Computed values

K2Pd2CoS4 (space group Fmmm, #69)
functional: PBEsol
K0: 28 GPa

CoGe (space group R-3m)
functional: PET-OMat-S (machine-learned potential)
K0: 146 GPa

Ti2TaAlC2 (space group P-3m1, #164)
functional: PBEsol
K0: 187 GPa

Sn7SiC4Ge4 (space group Cm, #8)
functional: PET-MAD-S 1.6 (machine-learned potential)
K0: 83 GPa

Ca4Pd3PtIn2 (space group P1, #1)
functional: r2SCAN
K0: 67 GPa

Sc2Co3Pt (space group R-3m, #166)
functional: PBEsol
K0: 168 GPa

Mg4NiCu (space group P4/mcc, #124)
functional: MACE-MPA-0 (machine-learned potential)
K0: 54 GPa

Pt4TiPd3Si2Ge2 (space group I4mm, #107)
functional: PET-OMat-S (machine-learned potential)
K0: 156 GPa

Cd4HgSSe4 (space group Imm2, #44)
functional: PBEsol
K0: 54 GPa

ZnGa2S2Te2 (space group P1, #1)
functional: r2SCAN
K0: 43 GPa

GaAl3P3Bi (space group R3m, #160)
functional: r2SCAN
K0: 74 GPa

TaNb3Co2Si4 (space group C2, #5)
functional: PBEsol
remark: doubtful: it relaxed to a cell whose proportions differ from the given one's by over 8%
K0: 226 GPa

HfZrCl4Br4 (space group P2, #3)
functional: PET-MAD-S 1.6+D3(BJ) (machine-learned potential)
K0: 13 GPa

SrYCuS3 (space group P2_1/m, #11)
functional: SevenNet-l3i5 (machine-learned potential)
K0: 57 GPa

Cu3Ta2O8 (space group P-1, #2)
functional: r2SCAN
remark: not the ground state
K0: 126 GPa

Ta6W5Al (space group Immm, #71)
functional: PET-OMat-S (machine-learned potential)
K0: 226 GPa